Computed values

Ti on W's site in free-standing monolayer WS2 (2H) under 2% biaxial compression was studied in HSE06 hybrid DFT (remark: such sites, shapes and spins missed their lab check), where its Bader charge of the Ti atom in charge state -1 equals 1.67 e, its M_tot (spin only, q = -2) equals 0.0 μB, its nearest-neighbour Ti–S distance in charge state -2 equals 2.38 angstrom and its Bader charge of the Ti atom in charge state -2 equals 1.66 e.